DFT results

formula; symmetry; functional; result
triclinic MnGa2Te3S; No. 1; r²SCAN+rVV10; "Mn 3d electron count per atom (filled states) 5.3; centroid of the occupied Mn 3d PDOS (E_VBM = 0) -3.03 eV; Ga 4s electron count per atom (filled states) 1.1; centroid of the occupied Ga 4s PDOS (E_VBM = 0) -7.10 eV; Ga 4p electron count per atom (filled states) 1.9; Te 5s electron count per atom (filled states) 1.7"
monoclinic Sr2GaGe3; No. 8; DFT (r2SCAN); "Ge 4p electron count per atom (filled states) 3.1; Ge 4p-band center vs. EF (occupied states) -2.86 eV"